Q: What does PBEsol+SOC give for W8Al3C (P422)?
A: The density of states N(E) averaged over approximately E_F ± 0.4 eV is 0.624 states/eV per atom.

Task: estimate the HSE result for Hg2MgSe2Te (I-4m2).
Answer: average volume per atom 30.2 A^3/atom

Task: estimate the HSE06+D3(BJ) result for BiRhI6 (C2) (-2.25% axial strain in the [100] direction).
Answer: calculated E_g (direct) 1.986 eV, strain energy E_s 1.619 meV/atom and uniaxial tensile stress (negative in compression) -0.653 GPa

Task: estimate the r²SCAN result for ScZr2MgN (P4/mmm) (+1.6% biaxial strain in the (001) plane).
Answer: calculated E_g 0.00 eV

Task: estimate the HSE result for InZn2Sn (Fm-3m).
Answer: average volume per atom 21.8 A^3/atom

Q: What does rVV10 give for TeSe2 (C2)?
A: The average volume per atom is 29.3 A^3/atom.

Q: What does HSE12 give for PdNiCuIn (I-4m2)?
A: The density of states N(E) averaged over approximately E_F ± 0.2 eV is 0.202 states/eV per atom and the average v_F is 12.14 10⁵ m/s.

Task: estimate the r²SCAN result for RuIr5 (Cmmm) (ε_biax = +1% in the (001) plane).
Answer: calculated E_g 0.00 eV